First-principles data

RbBiO3 [R-3] / r2SCAN / distance to the next valence band 0.00 eV
Cs2CdBr3Cl [Immm] / r²SCAN+rVV10 / distance to the next valence band 0.05 eV
Bi2TaO5F [Pca21] / r2SCAN / distance to the next valence band 0.01 eV
C12H10I3N2Sb [P-1] / r²SCAN+rVV10 / distance to the next valence band 0.21 eV
SrCa2Po3 [Immm] / r²SCAN+rVV10 / distance to the next valence band 0.00 eV
behierite (TaBO4) / r2SCAN / distance to the next valence band 0.40 eV
Na2Sr7Al6F34 [C2/m] / r2SCAN / distance to the next valence band 0.00 eV
K6CdTe4 [P63mc] / r²SCAN+rVV10 / distance to the next valence band 0.15 eV